Compound & Space group & System & Functional & Remark & Highest phonon wavenumber at q = 0 (without LO–TO splitting) [cm⁻¹] \\
\hline
CmPt$_{2}$ & Fd$\bar{3}$m, cubic & at 12 GPa & PBEsol & without LO-TO splitting & 263 \\
Ni$_{2}$Mn & P$\bar{3}$m1, trigonal & - & r2SCAN & not the ground state; doubtful; without LO-TO splitting & 264 \\
AuHg$_{4}$ & I4/m, tetragonal & - & PBEsol & doubtful: it relaxed to a cell whose proportions differ from the given one's by over 8%; without LO-TO splitting & 109 \\
FeCo$_{7}$ & Fmmm, orthorhombic & - & PET-OMat-S (machine-learned potential) & without LO-TO splitting & 266 \\
TaMn3Pd12 & P4/mmm & - & SevenNet-0 (machine-learned potential) & without LO-TO splitting & 171 \\
Ba$_{2}$TiSnO$_{6}$ & Fm$\bar{3}$m, cubic & (001) in-plane biaxial strain of -2.25%, no out-of-plane cell relaxation & PBEsol & without LO-TO splitting & 815 \\
Sc3S2 & R-3m & - & PET-OMAD-S (machine-learned potential) & without LO-TO splitting & 340 \\
Ir2Co8NiRu & C2 & - & PET-OMat-S (machine-learned potential) & without LO-TO splitting & 256 \\
TaVW$_{6}$ & Cmmm, orthorhombic & - & PET-OMat-S (machine-learned potential) & without LO-TO splitting & 276 \\
Hg6S4SeTe & Cm & - & Stillinger-Weber (force field) & without LO-TO splitting & 341 \\
CoAl4Cu3 & P3m1 & - & PET-OMat-S (machine-learned potential) & without LO-TO splitting & 369 \\
Ca$_{2}$MgAu$_{2}$ & Immm, orthorhombic & - & PBEsol & without LO-TO splitting & 254 \\
Tl$_{4}$S$_{5}$Te & I4/m, tetragonal & - & SevenNet-l3i5 (machine-learned potential) & without LO-TO splitting & 200 \\
Ba$_{4}$PtSeI$_{2}$ & P2/m, monoclinic & - & MACE-MPA-0 (machine-learned potential) & without LO-TO splitting & 118 \\
C$_{6}$H$_{6}$N$_{2}$O$_{4}$Se & Cc, monoclinic & - & rVV10 & without LO-TO splitting & 3243 \\
PbGe$_{5}$ & P2$_{1}$/m, monoclinic & - & MACE-MPA-0 (machine-learned potential) & without LO-TO splitting & 249 \\
Ni$_{2}$PdSn$_{4}$ & R$\bar{3}$m, rhombohedral & - & PET-OMat-S (machine-learned potential) & without LO-TO splitting & 202 \\
Ni$_{3}$Ag & Pm$\bar{3}$m, cubic & - & PET-OMat-S (machine-learned potential) & without LO-TO splitting & 257 \\
Nb$_{4}$V$_{2}$Mo$_{3}$ & P$\bar{3}$m1, trigonal & - & PET-OMat-S (machine-learned potential) & without LO-TO splitting & 245 \\
BaAgPbGa2 & Imm2 & - & SevenNet-l3i5 (machine-learned potential) & without LO-TO splitting & 175 \\
KLaHf$_{2}$O$_{6}$ & Amm2, orthorhombic & - & PET-OMat-S (machine-learned potential) & without LO-TO splitting & 756 \\
UFe2P2 & P4/nmm & +1.5% biaxial strain in the (001) plane, other dimensions held & PBEsol & without LO-TO splitting & 447 \\
Zn2InBi2 & I4/mmm & - & LDA & without LO-TO splitting & 154 \\
SmNiSi & I4$_{1}$md, tetragonal & - & MACE-MPA-0 (machine-learned potential) & without LO-TO splitting & 313 \\
titanium disulphide (TiS$_{2}$) & - & free-standing 2D crystal & r2SCAN & without LO-TO splitting & 395 \\
MgHg$_{4}$SeTe$_{4}$ & Imm2, orthorhombic & - & PET-OMAD-S (machine-learned potential) & without LO-TO splitting & 262 \\
NbRh$_{2}$ & Fd$\bar{3}$m, cubic & - & HSE06 & without LO-TO splitting & 347 \\
CsRbH$_{2}$ & P4/mmm, tetragonal & (110) plane strained biaxially by -1.2% & PBEsol & without LO-TO splitting & 726 \\
MnRu$_{2}$Co$_{3}$ & C2/m, monoclinic & - & MACE-MPA-0 (machine-learned potential) & without LO-TO splitting & 231 \\
Au4Cu4Ge & I4/mmm & - & PBEsol & without LO-TO splitting & 187 \\
Pb$_{4}$MgSeTe$_{4}$ & I4/mmm, tetragonal & - & GFN1-xTB (tight binding) & without LO-TO splitting & 284 \\
half-Heusler MgCuSb & F$\bar{4}$3m, cubic & (001) plane strained biaxially by +3% & r2SCAN & without LO-TO splitting & 229 \\